Simulation summary

When Pd4SiGe3 (R3) is calculated with r2SCAN meta-GGA (remark: doubtful: it includes the strain energy of another functional's geometry), the energy of mixing from PdSi and PdGe in the P213 structure is 5.570 meV/atom.